Computed values

- Ti₄CO₂ (P-3m1): r2SCAN+rVV10 D_calc 5.15 g/cm³, signed distance to the hull of all other phases (positive above) 25 meV per atom, cohesive energy 6.73 eV atom⁻¹, DOS at the Fermi level 0.36 per eV per atom
- Ru2N2F3 (C2/c): r2SCAN+rVV10 D_calc 6.19 g/cm³, cohesive energy 4.81 eV atom⁻¹, DOS at the Fermi level 0.247 per eV per atom
- PbCuO₂ (P-3m1): r2SCAN+U+rVV10 D_calc 7.48 g/cm³, signed distance to the hull of all other phases (positive above) 155 meV per atom
- MoSeF₇ (P-1): r2SCAN+U+rVV10 D_calc 3.72 g/cm³, signed distance to the hull of all other phases (positive above) 57 meV per atom
- MnNbPO₂(PO₄) (P2₁/c): r2SCAN+U+rVV10 D_calc 3.98 g/cm³, signed distance to the hull of all other phases (positive above) 95 meV per atom
- NiAuTe (Cm): r2SCAN+rVV10 D_calc 11.43 g/cm³, signed distance to the hull of all other phases (positive above) 46 meV per atom, cohesive energy 3.83 eV atom⁻¹, DOS at the Fermi level 0.41 per eV per atom
- vanadium triiodide (P6₃/mcm): r2SCAN+U+rVV10 D_calc 5.00 g/cm³, signed distance to the hull of all other phases (positive above) 31 meV per atom; vs measured: VI3 (R-3): density = 5.14 g/cm³ (293 K, pycnometer)
- Sr2MgAlN3 (Pc): r2SCAN meta-GGA D_calc 3.34 g/cm³, signed distance to the hull of all other phases (positive above) 428 meV per atom, cohesive energy 3.99 eV atom⁻¹, DOS at the Fermi level 0.18 per eV per atom
- LaMg2GaO5 (Pmc21): r2SCAN meta-GGA D_calc 5.66 g/cm³, signed distance to the hull of all other phases (positive above) 92 meV per atom, cohesive energy 5.59 eV atom⁻¹
- α-B2O3 (P3121): r2SCAN meta-GGA D_calc 2.53 g/cm³, signed distance to the hull of all other phases (positive above) -1284 meV per atom, cohesive energy 6.72 eV atom⁻¹; vs measured: density = 2.56 g/cm³ (B2O3-I (hexagonal)), cohesive energy = 6.4718 eV per atom (hexagonal, 0 K)
- Fe₆GaH (R-3): DFT (PBEsol) D_calc 8.35 g/cm³, signed distance to the hull of all other phases (positive above) 96 meV per atom, DOS at the Fermi level 0.86 per eV per atom
- Tm₂Te (P6₃/mmc): DFT (PBEsol) D_calc 8.94 g/cm³, signed distance to the hull of all other phases (positive above) 130 meV per atom, DOS at the Fermi level 0.86 per eV per atom
- NiPtS₂ (C2/m): r2SCAN+rVV10 D_calc 8.29 g/cm³, signed distance to the hull of all other phases (positive above) 173 meV per atom, cohesive energy 4.64 eV atom⁻¹
- cobalt(III) phosphate (Pnma): r2SCAN+U D_calc 3.82 g/cm³, signed distance to the hull of all other phases (positive above) 53 meV per atom
- Bi₂Sn₂O₅ (P2₁): r2SCAN+rVV10 D_calc 8.25 g/cm³, signed distance to the hull of all other phases (positive above) 66 meV per atom, cohesive energy 4.42 eV atom⁻¹, DOS at the Fermi level 0.02 per eV per atom
- BaBiCuF₇ (P2₁/c): r2SCAN meta-GGA D_calc 5.61 g/cm³, signed distance to the hull of all other phases (positive above) 46 meV per atom, cohesive energy 4.27 eV atom⁻¹
- WC-type CrC (P-6m2): r2SCAN meta-GGA D_calc 6.49 g/cm³, cohesive energy 5.47 eV atom⁻¹, DOS at the Fermi level 0.30 per eV per atom
- ZrFe₄Si₂ (P4₂/mnm): DFT (PBEsol) D_calc 7.12 g/cm³, signed distance to the hull of all other phases (positive above) 17 meV per atom, DOS at the Fermi level 0.53 per eV per atom; vs measured: density = 6.63 g/cm³
- SrMgSi₂F₁₂ (P-3): r2SCAN meta-GGA D_calc 3.41 g/cm³, signed distance to the hull of all other phases (positive above) 24 meV per atom, cohesive energy 5.12 eV atom⁻¹
- BiRuO₄ (Pbcn): r2SCAN meta-GGA D_calc 7.63 g/cm³, signed distance to the hull of all other phases (positive above) -36 meV per atom, cohesive energy 4.53 eV atom⁻¹
- Ba₂SrGe₂ (C2/c): r2SCAN meta-GGA D_calc 4.53 g/cm³, signed distance to the hull of all other phases (positive above) 65 meV per atom, cohesive energy 3.35 eV atom⁻¹, DOS at the Fermi level 0.07 per eV per atom
- Ag₂Ge₂RuS₅ (Cc): r2SCAN+rVV10 D_calc 5.36 g/cm³, signed distance to the hull of all other phases (positive above) 133 meV per atom, cohesive energy 3.92 eV atom⁻¹, DOS at the Fermi level 0.21 per eV per atom
- Ni₃Ti₅Cl₂₄ (P-31m): r2SCAN+U+rVV10 D_calc 2.76 g/cm³, signed distance to the hull of all other phases (positive above) 49 meV per atom
- Ti₃AuSb₅ (P6₃/mcm): r2SCAN+rVV10 D_calc 8.27 g/cm³, signed distance to the hull of all other phases (positive above) 420 meV per atom, cohesive energy 3.65 eV atom⁻¹, DOS at the Fermi level 0.57 per eV per atom
- Sr₃Er₂Ru₁₂O₃₆ (R-3m): r2SCAN meta-GGA D_calc 5.68 g/cm³, signed distance to the hull of all other phases (positive above) 24 meV per atom
- Sr₂Fe₃PoO₆ (P4₂/mmc): r2SCAN meta-GGA D_calc 4.52 g/cm³, signed distance to the hull of all other phases (positive above) 27 meV per atom, cohesive energy 5.07 eV atom⁻¹
- Hf3BN5 (P2/m): r2SCAN meta-GGA D_calc 9.86 g/cm³, signed distance to the hull of all other phases (positive above) 112 meV per atom, cohesive energy 7.12 eV atom⁻¹, DOS at the Fermi level 0.08 per eV per atom
- Mn₄Ir₃Al₄ (I4mm): r2SCAN meta-GGA D_calc 9.30 g/cm³, cohesive energy 5.01 eV atom⁻¹, DOS at the Fermi level 0.415 per eV per atom
- HfTiMnNiSi₂ (P2₁/m): r2SCAN+rVV10 D_calc 7.75 g/cm³, signed distance to the hull of all other phases (positive above) 12 meV per atom, cohesive energy 5.73 eV atom⁻¹, DOS at the Fermi level 0.39 per eV per atom
- Mo₃B (P4₂/n): r2SCAN meta-GGA D_calc 9.46 g/cm³, signed distance to the hull of all other phases (positive above) 93 meV per atom, cohesive energy 5.94 eV atom⁻¹, DOS at the Fermi level 0.57 per eV per atom
- Ir2MnGa (P4/mmm): r2SCAN meta-GGA D_calc 15.24 g/cm³, signed distance to the hull of all other phases (positive above) 22 meV per atom, cohesive energy 5.56 eV atom⁻¹, DOS at the Fermi level 0.38 per eV per atom
- Bi2IrVTe6 (P-1): r2SCAN+rVV10 D_calc 8.04 g/cm³, signed distance to the hull of all other phases (positive above) 76 meV per atom, cohesive energy 3.56 eV atom⁻¹, DOS at the Fermi level 0.10 per eV per atom